Calculated properties

dielectric-dependent r2SCAN hybrid on r2SCAN geometries predicts that Ca on Ga's site at the threading edge (a-type) dislocation in GaN in P63mc (Burgers vector 1/3⟨11-20⟩, line along [0001], glide plane (1-100), core structure: 5/7 ring, one defect per 10.4 Å of line) (remark: the same calculation in r2SCAN missed its lab check in Si) has a binding energy to the dislocation (positive if they attract, Fermi level 51% of the way up the gap, charge 0 at the core and -1 in the bulk) of 2.28 eV.
DFT-r2SCAN gives tantalum replacing silicon at the carbon-core 30° Shockley partial basal dislocation in C1 Si1 in P6_3mc (4H polytype, Burgers vector 1/3⟨1-100⟩, line along ⟨11-20⟩, glide plane (0001), core structure: glide set, with its core atoms paired along the line, one defect per 12.3 Å of line) (remark: this method missed its lab check in Si) a binding energy to the dislocation (positive if they attract, charge +1) of 0.79 eV and a binding energy to the dislocation (positive if they attract, charge 0) of 1.90 eV.